DFT results

LDA gives antipolar orthorhombic (Pbca) HfO2 with In on 3.12% of the cation sites and Ta on 3.12% of the cation sites (stress-free, one quasi-random Hf30InTaO64 cell) (remark: not checked against measurements) a shortest cell edge in the pseudocubic setting of 4.948 Å, an intermediate pseudo-cubic cell parameter of 5.002 Å and a largest of the three pseudocubic cell lengths of 5.176 Å.